Calculations on monoclinic HOSY in P2_1/m, no. 11 with PBEsol yield an average volume per atom of 15.0 Å3/atom.